DFT results

Compound  Symmetry  Theory  Formation energy [eV/atom]
Hf6ScGaN  P3m1  PET-OMat-S (machine-learned potential)  -0.47